Relaxed structures from a DFT study of a Ga vacancy near the interface of Al2SiO5 on GaN(0001)

They can include metastable forms and reference structures, such as a clean host or a free molecule. Learned potentials proposed many of the starting structures, and made any amorphous part.

A periodic cell (Al30Ga74H4N75O76Si15, charge +4, net moment 1 μB), relaxed in r2SCAN:
274
Lattice="11.4785 0 0 -0.4415 11.47 0 0.5053 -0.5656 23.5528" pbc="T T T"
N 0.505 1.655 0.031
N 2.717 3.914 0.033
N 8.092 5.53 0.018
N 10.368 7.82 0.019
N 9.435 10.873 0.023
N 3.636 0.812 0.079
N 1.049 10.137 0.073
Ga 8.527 0.727 0.483
Ga 5.427 1.377 0.538
Ga 7.613 3.695 0.521
N 4.126 9.019 0.474
Ga 10.72 2.991 0.619
Ga 4.462 4.204 0.639
Ga 1.474 5.254 0.615
Ga 9.944 5.984 0.581
Ga 9 9.084 0.622
Ga 6.064 9.842 0.562
Ga 2.264 2.121 0.683
Ga 7.013 6.95 0.681
Ga 0.629 8.357 0.663
Ga -0.307 11.386 0.718
Ga 2.789 10.524 0.776
N 4.302 7.926 1.099
N 3.788 7.71 2.372
N 8.52 0.707 2.452
N 5.431 1.456 2.499
N 7.645 3.751 2.486
N 4.551 4.542 2.5
N 1.494 5.334 2.54
N 9.871 6.049 2.525
N 5.908 9.926 2.512
N 2.33 2.226 2.598
N 10.737 3.002 2.558
N 6.786 6.816 2.551
N 0.611 8.365 2.571
N 8.99 9.11 2.563
N -0.311 11.397 2.625
N 2.77 10.677 2.673
Ga 6.781 0.231 3.194
Ga 8.964 2.482 3.173
Ga 5.903 3.235 3.172
Ga 2.773 4.019 3.214
Ga 11.181 4.78 3.208
Ga 8.113 5.508 3.192
Ga 5.029 6.297 3.158
Ga 1.873 7.089 3.21
Ga 10.296 7.83 3.216
Ga 7.219 8.63 3.219
Ga 9.385 10.904 3.217
Ga 3.675 0.991 3.26
Ga 0.559 1.721 3.257
Ga 4.155 9.503 3.278
Ga 1.01 10.147 3.296
N 6.755 0.2 5.133
N 8.958 2.479 5.116
N 5.863 3.252 5.108
N 2.779 4.01 5.14
N 11.183 4.781 5.138
N 8.08 5.539 5.125
N 4.977 6.316 5.082
N 1.928 7.09 5.123
N 10.301 7.84 5.149
N 7.193 8.608 5.143
N 3.663 0.959 5.188
N 0.568 1.714 5.186
N 4.118 9.375 5.174
N 1.01 10.135 5.211
N 9.39 10.9 5.153
Ga 11.59 -0.067 5.844
Ga 8.518 0.707 5.806
Ga 5.431 1.473 5.805
Ga 2.332 2.23 5.835
Ga 10.718 2.995 5.797
Ga 7.634 3.748 5.776
Ga 4.543 4.527 5.778
Ga 1.467 5.293 5.795
Ga 9.85 6.053 5.784
Ga 6.746 6.816 5.775
Ga 3.683 7.584 5.811
Ga 0.58 8.352 5.835
Ga 8.964 9.112 5.808
Ga 5.888 9.89 5.827
Ga 2.774 10.645 5.856
N 8.51 0.698 7.743
N 5.412 1.465 7.739
N 10.713 2.986 7.739
N 7.619 3.74 7.716
N 4.52 4.523 7.715
N 1.454 5.292 7.73
N 9.843 6.049 7.715
N 6.718 6.807 7.713
N 3.661 7.569 7.735
N 8.948 9.1 7.747
N 11.58 -0.084 7.789
N 2.32 2.215 7.783
N 0.576 8.352 7.772
N 5.858 9.876 7.758
N 2.765 10.619 7.799
Ga 8.064 5.538 8.319
Ga 6.742 0.199 8.385
Ga 3.661 0.934 8.411
Ga 0.538 1.703 8.406
Ga 8.95 2.478 8.388
Ga 5.84 3.257 8.368
Ga 2.765 4.014 8.397
Ga 11.166 4.772 8.359
Ga 4.959 6.289 8.412
Ga 1.903 7.071 8.405
Ga 10.28 7.829 8.386
Ga 7.18 8.584 8.393
Ga 4.1 9.332 8.433
Ga 9.362 10.88 8.426
Ga 0.991 10.136 8.466
N 8.067 5.541 10.243
N 6.727 0.21 10.317
N 5.815 3.262 10.307
N 11.166 4.762 10.303
N 1.891 7.069 10.335
N 10.285 7.816 10.326
N 7.159 8.565 10.332
N 3.653 0.913 10.373
N 0.514 1.685 10.37
N 8.949 2.484 10.351
N 2.735 3.996 10.361
N 4.933 6.262 10.363
N 4.092 9.296 10.373
N 9.313 10.87 10.382
N 0.961 10.156 10.467
Ga 5.417 1.466 10.937
Ga 2.3 2.19 10.894
Ga 7.595 3.786 10.863
Ga 9.821 6.035 10.865
Ga 6.715 6.773 10.904
Ga 11.478 -0.075 11.047
Ga 8.463 0.708 10.997
Ga 10.705 3.006 10.959
Ga 4.498 4.503 11.031
Ga 1.434 5.304 10.951
Ga 0.562 8.32 10.962
Ga 8.917 9.048 11.032
Ga 5.854 9.872 10.953
Ga 2.796 10.58 11.029
Ga 3.639 7.533 11.121
H 9.072 8.943 12.554
O 7.559 3.788 12.714
O 9.765 5.657 12.711
O 6.799 6.371 12.69
O 6.026 10.204 12.701
O 5.476 1.786 12.809
O 2.266 1.931 12.766
O 1.169 5.47 12.84
O 0.803 8.156 12.809
O 3.135 10.312 12.811
O 11.04 0.332 12.915
O 8.349 1 12.898
O 11.125 3.14 12.858
O 4.119 4.112 12.876
O 3.522 7.109 12.904
Al 7.131 2.221 13.433
Al 0.592 1.736 13.472
Al 11.141 4.816 13.454
Al 8.16 5.398 13.509
Al 3.88 2.168 13.59
Al 2.077 6.716 13.771
Al 9.495 0.093 13.961
Si 0.392 8.814 14.23
Si 6.37 9.992 14.227
Al 6.263 6.97 14.294
O 8.063 10.04 14.339
Si 2.671 10.687 14.266
Si 4.167 4.728 14.395
O 1.076 10.294 14.359
O 3.727 0.704 14.65
O 8.038 6.947 14.672
O 10.373 8.784 14.705
O 5.461 5.522 14.849
O 5.885 8.56 14.769
O 8.718 4.41 14.864
O 2.856 5.513 15.047
O 0.853 1.707 15.136
O 7.138 2.276 15.129
O 3.909 3.215 15.091
O 1.105 7.59 15.134
Al 8.707 8.517 15.074
O 6.329 -0.342 15.239
O 11.202 5.186 15.237
O 9.865 0.633 15.563
O 3.232 10.085 15.716
Si 9.769 4.689 15.97
Al 4.93 0.015 16.118
Al 11.505 6.75 16.442
Al 0.847 0.691 16.468
Si 6.621 2.432 16.592
Al 3.367 2.489 16.741
O 5.141 1.693 16.81
O 10.074 3.303 16.816
O 8.575 8.692 16.815
O 1.74 3.489 16.914
Al 2.697 5.075 16.853
O 9.713 6.068 16.88
O 0.573 10.463 16.904
Al 9.424 1.36 17.033
O 2.562 0.893 17.129
O 6.584 3.903 17.212
Al 2.464 10.538 17.302
O 1.417 6.167 17.407
O 3.856 6.686 17.511
O 7.71 1.639 17.621
O 11.106 8.027 17.623
Al 11.685 3.198 17.652
O 3.904 3.967 17.706
O 6.703 6.895 17.663
O 11.278 1.372 17.887
O 4.122 10.816 17.897
Al 8.477 6.827 18.042
Si 0.294 9.366 18.093
Si 8.201 9.608 18.089
O 6.7 10.088 18.136
O 9.446 -0.383 18.235
O 1.955 9.053 18.245
Si 5.263 6.952 18.309
Al 2.376 7.323 18.361
Al 5.455 4.099 18.491
Al 5.237 10.027 18.943
O 11.346 4.192 19.038
O 8.822 5.398 19.218
O 4.796 8.287 19.209
O 8.447 8.332 19.174
Al 10.762 0.171 19.276
O 11.219 10.18 19.337
Al 7.553 2.055 19.443
O 9.23 2.646 19.425
O 5.324 5.651 19.386
Si 9.82 4.211 19.609
O 6.121 3.056 19.736
O 2.311 7.034 20.017
O 7.543 0.615 20.465
O 5.508 10.108 20.8
O 10.723 0.97 20.892
Al 8.125 8.156 20.999
Al 5.603 5.989 21.104
O 6.439 7.522 21.134
Al 4.696 8.437 21.105
O 10.248 3.914 21.228
O 2.518 4.689 21.209
O 1.833 -0.365 21.314
O 1.477 2.563 21.269
O 9.572 7.238 21.265
O 8.154 9.872 21.289
O 7.766 2.865 21.415
O 0.516 6.026 21.412
Si 2.483 6.312 21.428
O 0.464 8.598 21.439
Si 6.886 10.829 21.434
O 4.631 2.308 21.474
Al 9.448 2.258 21.472
Al 0.564 4.203 21.52
Si 6.131 3.018 21.637
O 4.125 6.762 21.638
O 3.175 9.194 21.551
Al 0.866 0.988 21.724
Al 3.134 3.126 21.724
Si 11.044 7.301 21.824
Si 1.668 9.626 21.858
O 5.84 4.608 22.06
H 4.093 0.228 22.61
H 8.613 5.006 22.55
H 9.931 10.263 22.554
N 7.204 -0.427 23.236
N 2.172 6.457 23.234
N 9.494 1.924 23.375
N 6.34 2.579 23.476
N 11.753 4.157 23.467
N 7.803 8.031 23.467

A periodic cell (Al30Ga74H4N75O76Si15, charge +1, net moment 2 μB), relaxed in r2SCAN:
274
Lattice="11.4785 0 0 -0.4415 11.47 0 0.5053 -0.5656 23.5528" pbc="T T T"
N 3.588 0.928 0.033
N 2.695 3.965 0.049
N 10.289 7.838 0.041
N 7.249 8.612 0.024
N 0.999 10.144 0.03
N 0.47 1.663 0.051
N 8.093 5.55 0.072
N 9.388 10.873 0.067
Ga 8.472 0.731 0.501
Ga 5.39 1.488 0.505
Ga 7.572 3.734 0.547
Ga 10.688 3.007 0.632
Ga 4.49 4.488 0.587
Ga 1.42 5.267 0.607
Ga 9.893 5.995 0.595
Ga 6.741 6.845 0.624
Ga 0.575 8.37 0.647
Ga 5.91 9.86 0.581
Ga 2.792 10.576 0.621
Ga 2.239 2.197 0.679
Ga 8.95 9.082 0.706
Ga -0.332 11.387 0.716
N 8.488 0.692 2.479
N 5.406 1.445 2.482
N 7.607 3.744 2.512
N 4.517 4.499 2.544
N 5.875 9.89 2.532
N 2.3 2.204 2.603
N 10.702 2.985 2.579
N 1.441 5.302 2.553
N 9.846 6.041 2.554
N 6.749 6.815 2.571
N 0.578 8.338 2.569
N 8.962 9.102 2.624
N 2.765 10.627 2.563
N -0.332 11.38 2.631
N 3.663 7.579 2.8
Ga 6.738 0.203 3.18
Ga 3.651 0.945 3.204
Ga 0.537 1.706 3.249
Ga 8.925 2.474 3.173
Ga 5.848 3.226 3.165
Ga 2.758 4.004 3.2
Ga 11.153 4.767 3.209
Ga 8.071 5.523 3.179
Ga 5.011 6.252 3.187
Ga 1.857 7.054 3.238
Ga 10.282 7.816 3.226
Ga 7.178 8.596 3.216
Ga 4.118 9.411 3.208
Ga 1.011 10.12 3.248
Ga 9.363 10.899 3.227
N 6.734 0.189 5.134
N 8.936 2.469 5.127
N 5.844 3.235 5.119
N 8.063 5.529 5.133
N 4.967 6.289 5.141
N 3.64 0.938 5.156
N 0.549 1.7 5.191
N 2.753 3.996 5.15
N 11.159 4.764 5.151
N 1.876 7.065 5.18
N 10.282 7.833 5.169
N 7.171 8.598 5.159
N 4.089 9.368 5.161
N 1 10.124 5.186
N 9.376 10.894 5.168
Ga 11.583 -0.084 5.836
Ga 8.498 0.697 5.799
Ga 5.403 1.46 5.785
Ga 2.318 2.215 5.818
Ga 10.698 2.982 5.79
Ga 7.61 3.741 5.769
Ga 4.52 4.506 5.782
Ga 1.441 5.271 5.805
Ga 9.832 6.04 5.779
Ga 6.732 6.805 5.78
Ga 3.657 7.573 5.8
Ga 0.563 8.348 5.838
Ga 8.941 9.104 5.802
Ga 5.853 9.876 5.806
Ga 2.761 10.631 5.835
N 8.507 0.692 7.744
N 5.39 1.466 7.728
N 10.705 2.982 7.737
N 7.609 3.737 7.719
N 4.51 4.515 7.728
N 1.444 5.279 7.745
N 9.84 6.042 7.718
N 6.714 6.802 7.723
N 3.654 7.568 7.741
N 11.575 -0.092 7.796
N 2.313 2.209 7.782
N 0.576 8.361 7.784
N 8.941 9.097 7.751
N 5.837 9.873 7.751
N 2.756 10.62 7.791
Ga 8.062 5.536 8.315
Ga 6.726 0.203 8.353
Ga 3.649 0.928 8.418
Ga 0.53 1.701 8.4
Ga 8.944 2.478 8.379
Ga 5.831 3.252 8.369
Ga 2.76 4.009 8.402
Ga 11.159 4.764 8.365
Ga 4.952 6.285 8.407
Ga 1.899 7.062 8.399
Ga 10.282 7.826 8.372
Ga 7.166 8.584 8.373
Ga 4.079 9.332 8.436
Ga 9.357 10.871 8.432
Ga 0.997 10.143 8.482
N 8.079 5.551 10.239
N 6.717 0.23 10.273
N 8.953 2.494 10.338
N 5.819 3.269 10.312
N 11.172 4.759 10.313
N 1.902 7.058 10.329
N 10.311 7.815 10.307
N 7.151 8.572 10.31
N 3.643 0.919 10.384
N 0.507 1.695 10.362
N 2.746 4.009 10.367
N 4.943 6.263 10.362
N 4.077 9.303 10.386
N 9.314 10.86 10.408
N 0.984 10.173 10.493
Ga 5.408 1.469 10.943
Ga 2.292 2.208 10.891
Ga 7.602 3.797 10.858
Ga 9.834 6.043 10.864
Ga 6.722 6.781 10.896
Ga 5.851 9.888 10.908
Ga 8.445 0.717 10.97
Ga 10.703 3.009 10.982
Ga 1.437 5.304 10.968
Ga 0.586 8.325 10.952
Ga 8.917 9.022 11.016
Ga 11.491 -0.061 11.056
Ga 4.506 4.511 11.052
Ga 3.645 7.527 11.121
Ga 2.821 10.596 11.122
H 9.037 8.669 12.497
O 6.017 10.356 12.616
O 7.572 3.832 12.706
O 9.789 5.676 12.709
O 6.837 6.406 12.681
O 8.352 1.087 12.839
O 5.456 1.817 12.802
O 2.237 2.088 12.752
O 0.955 8.188 12.762
O 11.089 0.373 12.909
O 11.102 3.161 12.886
O 4.162 4.164 12.918
O 1.183 5.46 12.868
O 3.571 7.08 12.899
O 3.308 10.453 12.89
Al 7.113 2.262 13.413
Al 0.616 1.781 13.516
Al 11.138 4.835 13.494
Al 8.187 5.429 13.514
Al 3.868 2.241 13.605
Al 2.152 6.663 13.795
Al 9.507 0.183 13.893
O 8.14 10.093 14.029
Si 6.452 10.082 14.106
Si 0.549 8.83 14.192
Al 6.346 7.048 14.283
O 1.329 10.218 14.444
Si 2.869 10.806 14.384
Si 4.277 4.768 14.45
O 10.493 8.883 14.502
O 8.122 7.035 14.624
O 5.935 8.654 14.631
O 3.461 0.904 14.664
O 8.745 4.474 14.89
O 5.557 5.604 14.855
Al 8.83 8.632 14.865
O 7.106 2.402 15.085
O 4.089 3.254 15.139
O 2.941 5.507 15.099
O 1.161 7.551 15.088
O 6.476 -0.279 15.174
O 0.782 1.74 15.19
O 11.18 5.256 15.271
O 9.729 0.754 15.476
O 3.545 10.281 15.848
Si 9.752 4.762 16.042
Al 0.085 6.764 16.422
O 8.607 9.213 16.445
Al 1.046 0.843 16.577
Si 6.664 2.44 16.577
Al 5.602 -0.384 16.655
Al 3.633 2.385 16.736
O 5.302 1.517 16.849
O 10.092 3.388 16.895
O 0.734 10.594 16.875
Al 9.48 1.365 17.018
O 1.734 3.518 16.983
Al 2.752 5.03 16.95
O 9.68 6.12 16.968
O 6.593 3.892 17.228
O 2.674 0.988 17.307
O 1.451 6.184 17.402
O 11.147 8.151 17.405
Al 2.639 10.652 17.389
O 7.763 1.606 17.531
Al 11.695 3.248 17.74
O 3.987 3.881 17.742
O 3.892 6.625 17.664
O 6.693 6.777 17.763
O 6.508 10.112 17.777
O 11.287 1.394 17.896
Si 8.124 9.693 17.852
Si 0.372 9.434 17.965
O 9.341 -0.284 18.249
Al 8.421 6.737 18.233
O 2.011 9.072 18.178
O 4.191 10.807 18.222
Al 2.408 7.345 18.386
Si 5.294 6.903 18.526
Al 5.535 4.08 18.589
O 8.421 8.44 18.854
O 11.309 4.079 19.233
Al 5.411 10.063 19.232
O 11.229 10.191 19.216
Al 10.732 0.143 19.255
O 8.803 5.303 19.279
O 4.926 8.293 19.315
Al 7.517 1.715 19.379
O 9.142 2.529 19.459
O 6.194 2.83 19.648
O 5.326 5.583 19.564
Si 9.723 4.078 19.678
O 7.048 0.072 19.966
O 2.097 6.972 19.994
O 10.665 0.886 20.912
O 5.34 10.005 21.109
O 2.318 4.688 21.203
O 1.745 -0.381 21.293
O 7.644 1.947 21.35
O 1.404 2.539 21.284
O 10.072 3.807 21.309
O 9.38 7.296 21.291
O 6.334 7.481 21.334
O 8.031 9.858 21.337
O 4.6 2.568 21.415
O 0.259 6.005 21.396
Si 2.391 6.311 21.405
O 0.242 8.632 21.441
O 2.933 9.034 21.356
Al 9.417 2.124 21.537
Si 6.225 2.907 21.513
Al 0.438 4.202 21.478
O 6.676 4.463 21.51
Al 5.64 5.864 21.464
Al 4.593 8.387 21.504
Si 6.742 10.8 21.479
O 4.006 6.644 21.61
Al 0.818 0.972 21.749
Al 3.037 3.183 21.75
Al 7.917 8.135 21.66
Si 10.871 7.304 21.83
Si 1.525 9.583 21.799
H 4.047 0.354 22.565
H 8.561 4.998 22.604
H 9.895 10.236 22.6
N 2.059 6.463 23.199
N 7.19 -0.336 23.259
N 9.465 1.933 23.432
N 6.312 2.68 23.422
N 5.633 5.58 23.423
N 4.687 8.911 23.43
N 11.698 4.163 23.468

A periodic cell (Al30Ga74H4N75O76Si15, charge -1), relaxed in r2SCAN:
274
Lattice="11.4785 0 0 -0.4415 11.47 0 0.5053 -0.5656 23.5528" pbc="T T T"
N 10.27 7.844 0.041
N 0.995 10.143 0.046
N 3.574 0.931 0.054
N 0.472 1.662 0.061
N 2.694 3.979 0.07
N 8.101 5.553 0.08
N 7.243 8.637 0.057
N 9.386 10.879 0.084
Ga 8.454 0.716 0.513
Ga 5.375 1.489 0.504
Ga 7.575 3.743 0.56
Ga 4.486 4.527 0.583
Ga 1.441 5.364 0.581
Ga 9.909 6.013 0.593
Ga 6.734 6.861 0.629
Ga 0.62 8.32 0.614
Ga 5.851 9.834 0.619
Ga 2.817 10.528 0.634
Ga 2.241 2.21 0.689
Ga 10.7 3.009 0.652
Ga 8.957 9.079 0.717
Ga -0.322 11.378 0.723
N 8.481 0.694 2.495
N 5.405 1.454 2.487
N 7.607 3.747 2.524
N 4.525 4.511 2.542
N 2.301 2.21 2.617
N 10.703 2.986 2.6
N 1.438 5.311 2.552
N 9.843 6.042 2.563
N 6.747 6.817 2.578
N 0.577 8.335 2.566
N 8.964 9.103 2.64
N 5.876 9.898 2.571
N 2.764 10.631 2.587
N -0.335 11.384 2.643
N 3.664 7.571 2.724
Ga 6.726 0.201 3.187
Ga 3.648 0.935 3.2
Ga 8.924 2.475 3.173
Ga 5.839 3.239 3.162
Ga 2.756 4.023 3.18
Ga 11.168 4.78 3.2
Ga 8.067 5.535 3.176
Ga 4.961 6.309 3.171
Ga 1.923 7.077 3.201
Ga 10.3 7.82 3.217
Ga 7.174 8.599 3.215
Ga 4.096 9.335 3.174
Ga 1.014 10.107 3.234
Ga 9.362 10.899 3.227
Ga 0.541 1.706 3.251
N 8.936 2.471 5.136
N 5.845 3.235 5.126
N 2.755 4.001 5.149
N 8.066 5.53 5.142
N 6.734 0.195 5.15
N 3.639 0.945 5.165
N 0.549 1.701 5.202
N 11.159 4.764 5.156
N 4.981 6.28 5.158
N 1.867 7.066 5.187
N 10.281 7.836 5.176
N 7.172 8.598 5.171
N 4.089 9.378 5.173
N 0.997 10.125 5.191
N 9.376 10.896 5.178
Ga 11.586 -0.086 5.83
Ga 8.497 0.698 5.797
Ga 5.401 1.462 5.782
Ga 2.322 2.223 5.808
Ga 10.7 2.987 5.783
Ga 7.609 3.745 5.762
Ga 4.523 4.515 5.774
Ga 1.445 5.284 5.791
Ga 9.836 6.043 5.77
Ga 6.727 6.803 5.776
Ga 3.657 7.574 5.759
Ga 0.569 8.344 5.827
Ga 8.94 9.102 5.795
Ga 5.843 9.875 5.796
Ga 2.766 10.627 5.821
N 5.389 1.468 7.735
N 10.705 2.983 7.74
N 7.609 3.739 7.723
N 4.51 4.513 7.733
N 1.445 5.279 7.748
N 9.842 6.044 7.721
N 6.718 6.804 7.732
N 3.655 7.568 7.733
N 11.575 -0.09 7.802
N 8.508 0.694 7.751
N 2.312 2.211 7.786
N 0.576 8.364 7.789
N 8.942 9.099 7.756
N 5.84 9.875 7.756
N 2.753 10.623 7.795
Ga 6.726 0.202 8.348
Ga 8.063 5.54 8.309
Ga 3.646 0.927 8.412
Ga 0.53 1.702 8.394
Ga 8.945 2.48 8.374
Ga 5.829 3.254 8.363
Ga 2.76 4.01 8.394
Ga 11.162 4.766 8.357
Ga 4.95 6.289 8.394
Ga 1.903 7.065 8.384
Ga 10.284 7.829 8.367
Ga 7.166 8.586 8.368
Ga 4.078 9.329 8.419
Ga 9.358 10.872 8.429
Ga 0.997 10.142 8.477
N 8.08 5.553 10.239
N 6.718 0.233 10.274
N 8.954 2.494 10.339
N 5.819 3.27 10.312
N 11.173 4.759 10.314
N 1.903 7.059 10.326
N 10.313 7.817 10.308
N 7.15 8.574 10.312
N 3.641 0.918 10.388
N 0.506 1.695 10.365
N 2.746 4.008 10.367
N 4.943 6.264 10.362
N 4.076 9.302 10.38
N 9.313 10.86 10.413
N 0.982 10.173 10.501
Ga 7.603 3.799 10.849
Ga 5.406 1.471 10.935
Ga 2.291 2.209 10.89
Ga 9.837 6.044 10.856
Ga 6.721 6.782 10.891
Ga 5.848 9.889 10.9
Ga 8.445 0.718 10.97
Ga 10.704 3.01 10.979
Ga 4.505 4.513 11.047
Ga 1.44 5.306 10.961
Ga 0.588 8.324 10.952
Ga 8.916 9.021 11.016
Ga 11.488 -0.062 11.059
Ga 3.645 7.528 11.117
Ga 2.822 10.592 11.119
H 9.027 8.659 12.495
O 6 10.359 12.612
O 7.572 3.839 12.698
O 9.795 5.681 12.706
O 6.839 6.412 12.682
O 8.347 1.096 12.841
O 5.45 1.822 12.794
O 2.23 2.098 12.754
O 0.952 8.174 12.77
O 11.078 0.379 12.915
O 11.1 3.161 12.891
O 4.161 4.168 12.918
O 1.189 5.457 12.865
O 3.565 7.084 12.898
O 3.301 10.417 12.888
Al 7.104 2.271 13.402
Al 0.613 1.779 13.519
Al 11.143 4.837 13.489
Al 8.191 5.438 13.505
Al 3.864 2.242 13.607
Al 2.147 6.667 13.797
Al 9.496 0.197 13.909
O 8.128 10.105 14.013
Si 6.44 10.088 14.101
Si 0.542 8.824 14.196
Al 6.351 7.046 14.289
O 1.322 10.215 14.437
Si 2.868 10.79 14.381
Si 4.268 4.768 14.453
O 10.483 8.903 14.481
O 3.46 0.889 14.637
O 8.127 7.047 14.621
O 5.935 8.654 14.623
O 8.74 4.483 14.878
O 5.551 5.605 14.851
Al 8.826 8.649 14.86
O 7.074 2.408 15.07
O 4.072 3.255 15.139
O 2.941 5.52 15.102
O 1.143 7.544 15.097
O 6.454 -0.28 15.169
O 0.78 1.707 15.192
O 11.192 5.241 15.265
O 9.707 0.76 15.496
O 3.537 10.265 15.844
Si 9.759 4.744 16.026
O 8.613 9.275 16.419
Al 0.092 6.742 16.457
Al 1.028 0.778 16.566
Si 6.631 2.425 16.564
Al 5.6 -0.371 16.668
O 5.26 1.519 16.832
Al 3.575 2.401 16.754
O 10.109 3.345 16.821
O 1.781 3.504 16.944
O 0.745 10.536 16.873
Al 9.462 1.391 17.046
Al 2.78 5.051 16.98
O 9.696 6.093 16.963
O 6.583 3.879 17.208
O 2.654 0.958 17.291
O 1.454 6.174 17.444
O 11.13 8.133 17.418
Al 2.637 10.618 17.395
O 7.715 1.57 17.502
Al 0.24 3.212 17.674
O 3.873 6.56 17.684
O 6.722 6.741 17.677
O 3.991 3.869 17.77
Si 8.121 9.708 17.84
O 6.512 10.149 17.769
O 11.306 1.367 17.875
Si 0.373 9.4 17.99
Al 8.428 6.709 18.239
O 2.008 9.033 18.211
O 4.183 10.809 18.221
O 9.332 -0.275 18.265
Si 5.33 6.889 18.462
Al 2.416 7.306 18.496
Al 5.553 4.076 18.587
O 8.41 8.43 18.804
O 11.308 4.063 19.124
O 4.959 8.297 19.146
Al 5.401 10.033 19.224
O 11.218 10.189 19.211
Al 10.728 0.147 19.266
O 9.167 2.498 19.311
O 8.813 5.266 19.27
Al 7.535 1.718 19.374
O 5.413 5.593 19.526
Si 9.756 4.033 19.635
O 6.222 2.848 19.652
O 7.014 0.107 19.985
O 2.044 6.944 20.098
O 10.674 0.879 20.923
O 5.342 9.973 21.076
O 1.733 -0.402 21.294
O 7.691 2.003 21.325
O 1.421 2.547 21.293
O 10.099 3.709 21.253
O 2.305 4.723 21.262
O 11.479 5.92 21.316
O 9.347 7.396 21.279
O 6.356 7.536 21.329
O 8.031 9.908 21.331
O 4.612 2.637 21.404
Al 5.693 5.915 21.426
O 0.252 8.602 21.446
O 2.942 9.029 21.385
Si 6.244 2.93 21.517
Al 0.435 4.232 21.549
O 6.708 4.492 21.512
Si 2.491 6.346 21.525
O 4.093 6.67 21.507
Si 6.714 10.807 21.482
Al 9.443 2.086 21.605
Al 7.909 8.198 21.71
Al 4.595 8.424 21.721
Al 0.843 0.974 21.758
Al 3.038 3.216 21.776
Si 10.837 7.283 21.821
Si 1.521 9.562 21.825
H 4.026 0.334 22.587
H 8.564 5.006 22.612
H 9.897 10.236 22.617
N 2.106 6.484 23.216
N 7.178 -0.31 23.251
N 6.318 2.691 23.415
N 5.665 5.583 23.38
N 9.465 1.925 23.474
N 11.694 4.153 23.498
N 4.677 8.854 23.536
